Calculated properties

With DFT (PBEsol), we obtain for a (100)-oriented surface of Sn5SSe4 (C2/m, no. 12) (18.1-Å-thick slab) (remark: doubtful: the cells may differ in a second way, such as a distortion that only some of them made, so their differences needn't come from the stated change) a surface energy of 0.33 J/m2.
Calculations on the (001) surface of K2Ag2GeS4 (Fddd) (20.7 Å film) with DFT-LDA (remark: doubtful: it includes the strain energy of another functional's geometry) yield a surface energy of 0.30 J/m2.